Relaxed structures from a DFT study of a free-standing (-111) film of 6 cation layers cut from monoclinic (P21/c) Hf0.5Zr0.5O2; Hf and Zr in alternate planes, with 2 H2O taken up on each face, doped with 1 Sr for Hf and 1 O vacancy per 44 Å² cell

They can include metastable forms, forms that only their symmetry keeps from distorting, and reference structures, such as a clean host or a free molecule. Many lattices were held, and may come from another functional. Learned potentials proposed many of the starting structures, and made any amorphous part.

A film (8 H, 11 Hf, 51 O, 1 Sr and 12 Zr atoms), relaxed in r2SCAN+rVV10:
83
Lattice="6.7262 0 0 3.2387 6.5365 0 0 0 34.9" pbc="T T F"
H 1.598 0.941 6.976
H 5.001 0.232 7.082
O 4.843 1.178 7.206
H 3.833 1.269 7.185
O 2.251 1.361 7.544
H 1.782 3.327 7.831
O 8.532 4.212 8.245
O 5.595 3.55 8.778
O 0.227 0.028 8.9
Zr 3.68 4.445 9.336
Hf 5.45 1.51 9.376
O 7.28 6.427 9.441
Zr 2.132 0.842 9.598
O 3.498 2.414 9.567
Hf 7.094 4.455 9.893
O 7.388 2.279 10.185
O 5.189 5.386 10.505
O 9.043 4.692 10.8
O 5.259 1.562 11.398
O 2.396 1.026 11.863
O 6.911 4.193 12.019
Zr 7.161 1.944 12.341
O 4.075 3.98 12.728
Hf 5.421 5.567 12.699
Zr 8.869 4.907 12.83
O 3.532 6.453 12.849
Hf 3.991 1.972 12.966
O 7.346 6.341 13.425
O 1.932 2.922 13.621
O 5.851 2.207 13.772
O 5.345 5.439 14.786
O 3.744 1.744 15.134
O 8.86 5.062 15.128
Zr 7.176 6.328 15.611
Zr 2.311 3.029 15.804
O 1.135 1.406 15.971
Sr 5.857 2.854 15.997
Hf 3.862 6.032 16.287
O 3.923 3.945 16.715
O 5.472 0.459 16.828
O 5.869 5.963 17.174
O 8.276 3.604 17.639
O 5.73 2.798 18.425
O 3.629 5.927 18.414
O 3.563 1.659 18.69
Zr 3.839 3.714 18.782
Hf 5.572 0.789 18.976
Zr 2.325 0.132 19.173
Hf 7.269 3.75 19.414
O 7.524 5.779 19.368
O 0.802 1.532 19.751
O 5.308 4.679 19.984
O 2.483 3.779 20.269
O 5.317 1.212 20.99
O 2.554 0.408 21.369
O 7.048 3.536 21.577
Zr 7.272 1.329 21.901
O 3.596 5.828 22.022
Hf 5.555 4.941 22.129
Zr 2.295 4.252 22.301
O 4.243 3.377 22.384
Hf 4.046 1.352 22.589
O 7.518 5.687 22.914
O 2.083 2.24 23.107
O 5.956 1.54 23.489
O 5.344 5.296 24.131
O 2.527 4.486 24.455
O 3.798 1.081 24.748
Zr 7.332 5.429 25.051
Hf 2.35 2.491 25.334
O 7.142 3.434 25.383
O 0.993 0.931 25.455
Zr 5.757 1.82 25.532
Hf 4.025 5.429 25.615
O 4.238 3.338 26.011
O 8.844 6.309 26.176
O 5.851 5.611 26.737
H 5.897 6.485 27.164
O 2.213 2.125 27.383
O 6.34 2.248 27.726
H 7.349 2.19 27.754
H 6.142 3.191 27.822
H 2.877 2.562 27.924

A film (8 H, 11 Hf, 51 O, 1 Sr and 12 Zr atoms), relaxed in r2SCAN+rVV10:
83
Lattice="6.7262 0 0 3.2387 6.5365 0 0 0 34.9" pbc="T T F"
H 1.594 0.98 7.012
H 4.981 0.217 7.121
H 3.829 1.269 7.232
O 4.837 1.165 7.252
O 2.244 1.385 7.594
H 1.793 3.256 7.87
O 8.532 4.146 8.282
O 5.582 3.489 8.807
O 3.463 6.528 8.926
Hf 5.442 1.463 9.431
Zr 3.67 4.398 9.374
O 7.261 6.39 9.456
Zr 2.113 0.799 9.639
O 3.492 2.378 9.672
Hf 7.086 4.406 9.911
O 7.372 2.231 10.241
O 5.191 5.334 10.521
O 9.019 4.732 10.811
O 5.275 1.503 11.469
O 2.313 0.954 11.867
O 6.902 4.102 12.03
Zr 7.13 1.891 12.417
O 4.05 3.936 12.666
Hf 5.443 5.463 12.722
Zr 8.845 4.871 12.847
Hf 3.877 1.931 12.952
O 3.588 6.414 13.138
O 7.35 6.365 13.326
O 1.936 2.872 13.539
O 5.747 2.175 13.919
O 5.694 4.976 14.707
O 3.561 1.693 15.096
O 8.669 4.945 15.056
Zr 7.122 6.212 15.582
Hf 2.259 3.143 15.849
O 7.438 2.014 15.999
Zr 5.512 2.535 15.962
Sr 3.871 6.16 15.972
O 4.065 3.808 16.585
O 5.291 0.681 16.76
O 5.959 6.21 17.15
O 8.568 3.782 17.73
O 5.872 2.914 18.155
O 3.635 6.015 18.481
Zr 3.872 3.852 18.725
O 3.654 1.785 18.779
Hf 5.635 0.883 18.966
Zr 2.367 0.225 19.136
O 7.581 5.872 19.323
Hf 7.342 3.837 19.382
O 0.863 1.674 19.711
O 5.401 4.724 19.925
O 2.553 3.889 20.261
O 5.403 1.311 20.954
O 2.622 0.497 21.332
O 7.121 3.634 21.544
Zr 7.355 1.428 21.869
O 3.677 5.926 21.987
Hf 5.63 5.033 22.094
Zr 2.373 4.352 22.264
O 4.323 3.471 22.355
Hf 4.118 1.448 22.552
O 7.595 5.788 22.876
O 2.162 2.335 23.072
O 6.033 1.633 23.45
O 5.425 5.39 24.094
O 2.606 4.585 24.425
O 3.876 1.18 24.708
Zr 7.414 5.528 25.014
Hf 2.431 2.591 25.299
O 7.222 3.532 25.344
O 1.074 1.028 25.416
Zr 5.837 1.919 25.494
Hf 4.105 5.528 25.578
O 4.319 3.436 25.975
O 8.923 6.411 26.14
O 5.932 5.71 26.7
H 2.74 0.046 27.128
O 2.293 2.223 27.347
O 6.42 2.348 27.687
H 7.429 2.289 27.716
H 6.223 3.291 27.782
H 2.957 2.659 27.888
